Simulation summary

Compound  Symmetry  System  Method  Remark  Total spin magnetic moment of the cell [μ_B]  Maximum atom-resolved spin moment [μ_B]
Al₄HfTiO₁₀  Amm2  N replacing O (N_O) (next to 2 Al and 2 Hf), N doping level: 10%  revTPSS  -  0.944  0.477
Na2PdC2  P-3m1  B substituting for C, 1 in 12  r²SCAN  doubtful  1  0.270